{"compound": "bare Ge(100), with buckled dimers (p(2×2))", "system": "surface Ge atom (bonded to 3 Ge, and to Hf of the adsorbate; 0.5 Å below the adsorbate-free surface's top heavy atom) beside intact adsorbed HfI4, coverage 0.78 per nm²", "method": "r²SCAN on r²SCAN+rVV10 geometries", "Bader charge of Ge (ground state) [e]": -0.30, "Bader charge of Ge (with the core hole, counting its charge) [e]": -0.57}